Simulation summary

Task: estimate the r2SCAN result for Co2Cu6Sr5Ba3O24 in Cm, #8.
Answer: mean Bader basin volume (Ba) 20.0 Å³, mean Bader basin volume (Sr) 15.1 Å³, mean Bader basin volume (Cu) 7.4 Å³, mean Bader basin volume (Co) 6.7 Å³ and mean Bader basin volume (O) 11.6 Å³

Task: estimate the r2SCAN+rVV10 result for Cs3VS4 in Pnma.
Answer: mean Bader basin volume (Cs) 37.8 Å³, mean Bader basin volume (V) 9.7 Å³ and mean Bader basin volume (S) 36.2 Å³